DFT results

## polar Pca2₁ Hf0.5Zr0.5O2 with cation-site fractions of 3.12% Ga and 3.12% Ta, unstressed, a single quasi-random Hf15Zr15GaTaO64 supercell, uniform P reversal in which polar and spacer layers trade places
PBEsol results
remark: not checked against measurements
end-point energy difference of the switching path (final minus initial) at fixed dopant arrangement: -0.9 meV per formula unit
Ps = ΔP/2 along the c axis: 52.4 μC cm⁻²

## polar orthorhombic (Pca21) ZrO2 with Ga on 6.25% of the cation sites and Nb on 6.25% of the cation sites, stress-free, one quasi-random Zr28Ga2Nb2O64 cell, uniform polarization reversal with the polar and spacer layers swapping roles
PBEsol results
remark: not checked against measurements
end-point energy difference of the switching path (final minus initial) at fixed dopant arrangement: 8.2 meV per formula unit
Ps = ΔP/2 along the c axis: 49.4 μC cm⁻²

## polar Pca2₁ Hf0.5Zr0.5O2 with cation-site fractions of 12.5% La and 12.5% Ta, unstressed, a single quasi-random Hf12Zr12La4Ta4O64 supercell, uniform P reversal in which polar and spacer layers trade places
LDA results
remark: not checked against measurements; the polar phase is strongly distorted
end-point energy difference of the switching path (final minus initial) at fixed dopant arrangement: -14.8 meV per formula unit
Ps = ΔP/2 along the c axis: 49.2 μC cm⁻²

## HfO2:Ce (Pca2₁, Ce on 6.25% of cation sites), (111) epitaxial film, biaxial strain of +1%, alloy modelled by one Hf30Ce2O64 SQS, spatially uniform switching where the spacer layers turn polar and the polar layers turn into spacers
LDA results
remark: not checked against measurements
end-point energy difference of the switching path (final minus initial) at fixed dopant arrangement: 0.0 meV per formula unit
Ps = ΔP/2 along the c axis: 52.0 μC cm⁻²

## polar orthorhombic (Pca21) HfO2 with Sc on 6.25% of the cation sites and F on 3.12% of the anion sites, unstressed, a single quasi-random Hf30Sc2O62F2 supercell, uniform P reversal in which polar and spacer layers trade places
LDA results
remark: not checked against measurements
end-point energy difference of the switching path (final minus initial) at fixed dopant arrangement: 35.8 meV per formula unit
Ps = ΔP/2 along the c axis: 54.7 μC cm⁻²

## Hf0.5Zr0.5O2:Sn (Pca2₁, Sn on 6.25% of cation sites), unstressed, a single quasi-random Hf15Zr15Sn2O64 supercell, uniform P reversal in which polar and spacer layers trade places
r2SCAN+rVV10 results
remark: not checked against measurements
end-point energy difference of the switching path (final minus initial) at fixed dopant arrangement: 0.1 meV per formula unit
Ps = ΔP/2 along the c axis: 52.0 μC cm⁻²

## polar orthorhombic (Pca21) ZrO2 with Lu on 3.12% of the cation sites and Nb on 3.12% of the cation sites, stress-free, one quasi-random Zr30LuNbO64 cell, uniform polarization reversal with the polar and spacer layers swapping roles
r2SCAN results
remark: not checked against measurements
end-point energy difference of the switching path (final minus initial) at fixed dopant arrangement: 0.1 meV per formula unit
Ps = ΔP/2 along the c axis: 51.5 μC cm⁻²

## Hf0.5Zr0.5O2:Ti (Pca2₁, Ti on 9.38% of cation sites), unstressed, a single quasi-random Zr15Hf14Ti3O64 supercell, uniform P reversal in which polar and spacer layers trade places
r2SCAN results
remark: not checked against measurements
end-point energy difference of the switching path (final minus initial) at fixed dopant arrangement: 0.7 meV per formula unit
Ps = ΔP/2 along the c axis: 46.1 μC cm⁻²

## polar Pca2₁ Hf0.5Zr0.5O2 with cation-site fractions of 12.5% Ga and 12.5% Ta, σ = 0, Hf12Zr12Ga4Ta4O64 SQS (one configuration), homogeneous P reversal through Pbcm, O anions traversing the metal planes
r2SCAN results
remark: not checked against measurements
end-point energy difference of the switching path (final minus initial) at fixed dopant arrangement: -2.4 meV per formula unit
Ps = ΔP/2 along the c axis: 92.7 μC cm⁻²

## polar orthorhombic (Pca21) HfO2 with Al on 6.25% of the cation sites and compensating vacancies on 1.56% of the O sites, with the dopants filling adjacent cation planes in turn, normal to the polar phase's b axis, stress-free, Hf30Al2O63 cell, uniform polarization reversal with the polar and spacer layers swapping roles
PBEsol results
remark: not checked against measurements
end-point energy difference of the switching path (final minus initial) at fixed dopant arrangement: 9.3 meV per formula unit
Ps = ΔP/2 along the c axis: 44.9 μC cm⁻²

## polar orthorhombic (Pca21) HfO2 with Gd on 6.25% of the cation sites, Ti on 3.12% of the cation sites and compensating vacancies on 1.56% of the O sites, stress-free, one quasi-random Hf29Gd2TiO63 cell, uniform polarization reversal with the polar and spacer layers swapping roles
LDA results
remark: not checked against measurements
end-point energy difference of the switching path (final minus initial) at fixed dopant arrangement: 9.8 meV per formula unit
Ps = ΔP/2 along the c axis: 51.9 μC cm⁻²

## polar orthorhombic (Pca21) HfO2 with B on 6.25% of the cation sites and compensating vacancies on 1.56% of the O sites, stress-free, one quasi-random Hf30B2O63 cell, uniform polarization reversal with the polar and spacer layers swapping roles
LDA results
remark: not checked against measurements
end-point energy difference of the switching path (final minus initial) at fixed dopant arrangement: 88.1 meV per formula unit
Ps = ΔP/2 along the c axis: 44.4 μC cm⁻²